Calculated properties

Rb3KBi2O5 (Cm) / r²SCAN shifted to the HSE06 gap / n∞: 1.82 / electronic part of the relative permittivity (εel): 3.32 / real part of the complex refractive index at 589 nm: 1.88 / birefringence in the long-wavelength limit: 0.078 / double refraction for 589 nm light: 0.091 / V-number: 20
nickel(II) hydroxide (Cm) / r²SCAN+U shifted to the HSE06 gap / n∞: 1.78 / electronic part of the relative permittivity (εel): 3.16 / real part of the complex refractive index at 589 nm: 1.80 / birefringence in the long-wavelength limit: 0.022 / double refraction for 589 nm light: 0.024 / V-number: 44; vs experimental value: Ni(OH)2 (P-3m1): refractive index 1.76 (at 589 nm, in the basal plane)
β-technetium trichloride / r²SCAN+rVV10 shifted to the HSE06 gap / n∞: 2.58 / electronic part of the relative permittivity (εel): 6.67 / real part of the complex refractive index at 589 nm: 3.49 / birefringence in the long-wavelength limit: 0.938 / double refraction for 589 nm light: 2.178 / direct absorption onset at α = 1 μm⁻¹: 1.82 eV
CuAlSeS (Cc) / r²SCAN shifted to the HSE06 gap / n∞: 2.45 / electronic part of the relative permittivity (εel): 6.00 / real part of the complex refractive index at 589 nm: 2.59 / birefringence in the long-wavelength limit: 0.040 / double refraction for 589 nm light: 0.046 / direct absorption onset at α = 1 μm⁻¹: 2.89 eV
PbUF6 (Fm-3m) / r²SCAN+U shifted to the HSE06 gap / n∞: 1.46 / electronic part of the relative permittivity (εel): 2.14 / real part of the complex refractive index at 589 nm: 1.48 / V-number: 45 / direct absorption onset at α = 1 μm⁻¹: 3.87 eV / theoretical absorption edge offset above Eg: 0.27 eV
HoY2Ag3S6 (C2/m) / r²SCAN+rVV10 shifted to the HSE06 gap / n∞: 2.56 / electronic part of the relative permittivity (εel): 6.56 / real part of the complex refractive index at 589 nm: 2.72 / birefringence in the long-wavelength limit: 0.101 / double refraction for 589 nm light: 0.138 / V-number: 13
CsCuPaSe3 (Cmcm) / r²SCAN+rVV10 shifted to the HSE06 gap / n∞: 2.34 / electronic part of the relative permittivity (εel): 5.46 / real part of the complex refractive index at 589 nm: 2.52 / birefringence in the long-wavelength limit: 0.219 / double refraction for 589 nm light: 0.361 / direct absorption onset at α = 1 μm⁻¹: 2.20 eV
C17H15NS (P21) / r²SCAN+rVV10 shifted to the HSE06 gap / n∞: 1.89 / electronic part of the relative permittivity (εel): 3.59 / real part of the complex refractive index at 589 nm: 1.99 / birefringence in the long-wavelength limit: 0.465 / double refraction for 589 nm light: 0.600 / V-number: 11